Computed values

CuIn2AsS2 (I-4m2) | r2SCAN | σ$_{abs}$/V for a small spherical nanoparticle in water at λ = 400–700 nm 6.3 μm²/μm³ | σ$_{abs}$/V for a small spherical nanoparticle in water at λ = 700–1350 nm 2.9 μm²/μm³
Mg$_4$W$_2$O$_9$ (C2/c, no. 15) | r²SCAN+U | saturation magnetic polarisation J$_s$ 0.15 T
Zr$_{12}$In$_3$Ga (P4/mmm, no. 123) | r2SCAN | Zr-4d N(E$_F$) per eV per Zr atom 0.77 | In-5s N(E$_F$) per eV per In atom 0.013 | In-5p N(E$_F$) per eV per In atom 0.20 | Ga-4s N(E$_F$) per eV per Ga atom 0.015 | Ga-4p N(E$_F$) per eV per Ga atom 0.20
InSn$_3$Bi (Pnma, no. 62) | r²SCAN+rVV10 | electric field gradient (EFG) V$_{zz}$ at indium nuclei 6.47 ×10²¹ V/m² | η of the EFG at In 0.58 | abs(C$_Q$) for In 121 MHz | highest nuclear quadrupole resonance frequency of indium 19.6 MHz | electric field gradient (EFG) V$_{zz}$ at bismuth nuclei -26.8 ×10²¹ V/m² | η of the EFG at Bi 0.43
Ta$_8$Mn (I4/mmm, no. 139) | r2SCAN | electric field gradient (EFG) V$_{zz}$ at manganese nuclei 2.30 ×10²¹ V/m² | η of the EFG at Mn 0.00 | abs(C$_Q$) for Mn 18.4 MHz | highest nuclear quadrupole resonance frequency of manganese 5.51 MHz
GdRhIn$_2$ (Cmcm, no. 63) | r2SCAN | V/N 21.9 A^3/atom
LiFeV(PO$_4$)$_2$F$_2$ (P1, no. 1) | r²SCAN+U | electric field gradient (EFG) V$_{zz}$ at vanadium nuclei 3.42 ×10²¹ V/m² | η of the EFG at V 0.98 | abs(C$_Q$) for V 4.30 MHz | highest nuclear quadrupole resonance frequency of vanadium 0.826 MHz
Hf3CuC (Cmcm) | r2SCAN | shear modulus 86.7 GPa | elastic modulus 220 GPa | negative ratio of transverse to axial strain 0.27 | theoretical density 12.4 g/cm³ | modulus of hydrostatic compression 157 GPa | universal anisotropy factor A$_U$ 0.17